{"formula": "m-HfO₂(1̄11)-supported W_4 cluster (bare support)", "case": "lowest-energy 3D or upright configuration", "xc": "r2SCAN+rVV10", "shortest W-W distance in the cluster [Å]": 2.25, "d_min to surface O [Å]": 2.08, "Bader net charge on the supported cluster (positive = electron-deficient) [e]": 0.77, "μ_spin(cluster), Hirshfeld [Bohr magnetons]": 0.0, "adhesion energy relative to the free cluster frozen in its supported geometry (positive = bound) [eV]": 7.75}
{"formula": "W2 cluster adsorbed on monolayer MoS₂", "case": "energetically preferred flat adsorption geometry", "xc": "r2SCAN+rVV10", "shortest W-W distance in the cluster [Å]": 2.42, "d_min to surface S [Å]": 2.21, "Bader net charge on the supported cluster (positive = electron-deficient) [e]": 1.41, "μ_spin(cluster), Hirshfeld [Bohr magnetons]": 0.0, "adhesion energy relative to the free cluster frozen in its supported geometry (positive = bound) [eV]": 3.42}
{"formula": "a 3-atom W cluster on Ru(0001)", "case": "lowest flat-lying form", "xc": "r2SCAN+rVV10", "shortest W-W distance in the cluster [Å]": 2.53, "d_min to surface Ru [Å]": 2.46, "Bader net charge on the supported cluster (positive = electron-deficient) [e]": 1.09, "μ_spin(cluster), Hirshfeld [Bohr magnetons]": 0.0, "adhesion energy relative to the free cluster frozen in its supported geometry (positive = bound) [eV]": 13.80}
{"formula": "W_5 cluster adsorbed on W(110)", "case": "energetically preferred flat adsorption geometry", "xc": "r2SCAN+rVV10", "shortest W-W distance in the cluster [Å]": 2.53, "d_min to surface W [Å]": 2.47, "Bader net charge on the supported cluster (positive = electron-deficient) [e]": -0.66, "μ_spin(cluster), Hirshfeld [Bohr magnetons]": 0.0, "adhesion energy relative to the free cluster frozen in its supported geometry (positive = bound) [eV]": 23.80}
{"formula": "a 2-atom W cluster on Pt(111)", "case": "lowest flat-lying form", "xc": "r2SCAN+rVV10", "remark": "the program warned about an electronic state", "shortest W-W distance in the cluster [Å]": 2.32, "d_min to surface Pt [Å]": 2.38, "Bader net charge on the supported cluster (positive = electron-deficient) [e]": 1.50, "μ_spin(cluster), Hirshfeld [Bohr magnetons]": 0.0, "adhesion energy relative to the free cluster frozen in its supported geometry (positive = bound) [eV]": 9.07}
{"formula": "W_6 on hydroxylated α-Al₂O₃(0001) (15.3 bridging OH nm⁻²)", "case": "lowest-energy 3D or upright configuration", "xc": "r2SCAN+rVV10", "shortest W-W distance in the cluster [Å]": 2.35, "d_min to surface O [Å]": 2.24, "Bader net charge on the supported cluster (positive = electron-deficient) [e]": 0.22, "μ_spin(cluster), Hirshfeld [Bohr magnetons]": 1.7, "adhesion energy relative to the free cluster frozen in its supported geometry (positive = bound) [eV]": 3.69}
{"formula": "Rh(111)-supported W5 cluster", "case": "energetically preferred flat adsorption geometry", "xc": "GGA-PBEsol", "shortest W-W distance in the cluster [Å]": 2.50, "d_min to surface Rh [Å]": 2.46, "Bader net charge on the supported cluster (positive = electron-deficient) [e]": 1.97, "μ_spin(cluster), Hirshfeld [Bohr magnetons]": 0.0, "adhesion energy relative to the free cluster frozen in its supported geometry (positive = bound) [eV]": 19.83}
{"formula": "Ta(110)-supported W3 cluster", "case": "energetically preferred flat adsorption geometry", "xc": "r2SCAN+rVV10", "shortest W-W distance in the cluster [Å]": 2.53, "d_min to surface Ta [Å]": 2.48, "Bader net charge on the supported cluster (positive = electron-deficient) [e]": -1.29, "μ_spin(cluster), Hirshfeld [Bohr magnetons]": 0.0, "adhesion energy relative to the free cluster frozen in its supported geometry (positive = bound) [eV]": 14.53}
{"formula": "a 3-atom W cluster on Si(110), with one H on each top Si atom", "case": "lowest form found, including any reaction with the surface", "xc": "r2SCAN+rVV10", "remark": "it reacts with the surface, and a lower structure may well be missing", "shortest W-W distance in the cluster [Å]": 2.41, "d_min to surface H [Å]": 1.72, "μ_spin(cluster), Hirshfeld [Bohr magnetons]": 0.9, "adhesion energy relative to the free cluster frozen in its supported geometry (positive = bound) [eV]": 10.43}
{"formula": "supported W_4 cluster on bare TiN(100)", "case": "lowest-energy 3D or upright configuration", "xc": "r2SCAN+rVV10", "remark": "the program warned about an electronic state", "shortest W-W distance in the cluster [Å]": 2.42, "d_min to surface N [Å]": 2.02, "Bader net charge on the supported cluster (positive = electron-deficient) [e]": 0.19, "μ_spin(cluster), Hirshfeld [Bohr magnetons]": 0.5, "adhesion energy relative to the free cluster frozen in its supported geometry (positive = bound) [eV]": 8.06}
{"formula": "W_4 on 2D hexagonal BN (monolayer)", "case": "lowest-energy 3D or upright configuration", "xc": "r2SCAN+rVV10", "shortest W-W distance in the cluster [Å]": 2.22, "d_min to surface N [Å]": 2.32, "Bader net charge on the supported cluster (positive = electron-deficient) [e]": 0.53, "μ_spin(cluster), Hirshfeld [Bohr magnetons]": 0.0, "adhesion energy relative to the free cluster frozen in its supported geometry (positive = bound) [eV]": 1.68}
{"formula": "supported W_4 cluster on bare ZrN(100)", "case": "energetically preferred flat adsorption geometry", "xc": "r2SCAN+rVV10", "shortest W-W distance in the cluster [Å]": 2.50, "d_min to surface N [Å]": 2.01, "Bader net charge on the supported cluster (positive = electron-deficient) [e]": -0.40, "μ_spin(cluster), Hirshfeld [Bohr magnetons]": 3.8, "adhesion energy relative to the free cluster frozen in its supported geometry (positive = bound) [eV]": 12.30}
{"formula": "W_2/θ-TaN(0001) with 1 ML NH occupying the next N sites", "case": "energetically preferred flat adsorption geometry", "xc": "GGA-PBEsol", "remark": "an idealized termination", "shortest W-W distance in the cluster [Å]": 2.46, "d_min to surface N [Å]": 1.94, "Bader net charge on the supported cluster (positive = electron-deficient) [e]": 1.56, "μ_spin(cluster), Hirshfeld [Bohr magnetons]": 1.0, "adhesion energy relative to the free cluster frozen in its supported geometry (positive = bound) [eV]": 6.81}
{"formula": "a 6-atom W cluster on bare WC(0001), ending in W", "case": "lowest flat-lying form", "xc": "r2SCAN+rVV10", "shortest W-W distance in the cluster [Å]": 2.44, "d_min to surface W [Å]": 2.49, "Bader net charge on the supported cluster (positive = electron-deficient) [e]": -0.87, "μ_spin(cluster), Hirshfeld [Bohr magnetons]": 0.1, "adhesion energy relative to the free cluster frozen in its supported geometry (positive = bound) [eV]": 22.44}
{"formula": "a 3-atom W cluster on bare CoSi2(111), ending in a Si-Co-Si trilayer", "case": "lowest heaped or upright form", "xc": "r2SCAN+rVV10", "shortest W-W distance in the cluster [Å]": 2.35, "d_min to surface Co [Å]": 2.44, "Bader net charge on the supported cluster (positive = electron-deficient) [e]": 0.68, "μ_spin(cluster), Hirshfeld [Bohr magnetons]": 0.7, "adhesion energy relative to the free cluster frozen in its supported geometry (positive = bound) [eV]": 8.01}
{"formula": "a 2-atom W cluster on Mo(110)", "case": "lowest flat-lying form", "xc": "r2SCAN+rVV10", "shortest W-W distance in the cluster [Å]": 2.50, "d_min to surface Mo [Å]": 2.41, "Bader net charge on the supported cluster (positive = electron-deficient) [e]": -0.35, "μ_spin(cluster), Hirshfeld [Bohr magnetons]": 0.0, "adhesion energy relative to the free cluster frozen in its supported geometry (positive = bound) [eV]": 10.58}